First-principles data

## trigonal Sr$_3$N$_2$ (P-3m1)
r2SCAN results
frequency of the lowest Γ-point optical mode (negative values denote imaginary frequencies): 62.03 1/cm

## spinel Zn2SnO4 (Fd-3m)
MACE-MPA-0 (machine-learned potential) results
atomic volume: 12.0 A^3/atom